We ran GGA-PBEsol on Ge3MoSiW (Cm, No. 8) and found that its volume per atom is 14 Å3/atom.
We ran mBEEF on TaNbMo2P4 (Pmm2) and found that its E_form is -0.7 eV atom⁻¹.
When InAl5As3Sb3 (P3m1) (-1% biaxial strain in the (11-20) plane) is calculated with PET-OMAD-S (machine-learned potential) (remark: without LO-TO splitting), the maximum zone-center phonon frequency (no LO-TO splitting) is 361 cm-1.
We ran GGA-PBEsol on Cs2Rb2OI2 (I4/mmm) (remark: doubtful) and found that its static dielectric constant is 8.
We ran r²SCAN on cadmium selenide (CdSe) (R3m, No. 160) (uniaxially strained by -1% along [1-100]) and found that its total energy per atom referenced to zero strain is 0.377 meV per atom and its σ (uniaxial, tension positive) is -0.414 GPa.
We ran GGA-PBEsol on scandium vanadium oxide (ScVO4) (P2/c, No. 13) (uniaxially strained by -2.4% along [010]) (remark: doubtful: two programs disagree under PBEsol) and found that its static dielectric constant is 28.
When tantalum gallium fluoride (TaGaF6) (Fm-3m, No. 225) is calculated with MS-PBEl, the volume per atom is 24 Å3/atom.
We ran EAM (force field) on the Co-Ni-Cu compound CoNi3Cu2 (P3m1, No. 156) and found that its volume per atom is 11 Å3/atom.
We ran r²SCAN on Al2AsP (R-3m, No. 166) (biaxially strained by +0.8% in the (0001) plane) and found that its lattice strain Δd/d_0 of the (0001) planes is -0.657 %.
When Br3ClS4Ti2 (P1, No. 1) is calculated with rVV10, the highest Gamma-point phonon wavenumber of the calculated cell is 551.5 cm-1.
When the Sr-Pd-Pt-Sn compound Sr2PdPtSn6 (Amm2, No. 38) is calculated with r²SCAN, the lattice parameter along the a axis is 6.872 Å, the unit-cell edge length b is 6.845 Å, the unit-cell edge length c is 11.19 Å, the ρ_calc is 7.505 g cm⁻³ and the mean nearest-neighbour distance is 2.824 Å.
When indium gallium aluminum phosphide (In2GaAlP4) (Cm, No. 8) (biaxially strained by -3.6% in the (100) plane) is calculated with GGA-PBEsol, the total energy per atom referenced to zero strain is 30.69 meV per atom and the average in-plane stress (σ_xx + σ_yy)/2 (tensile > 0) is -6.269 GPa.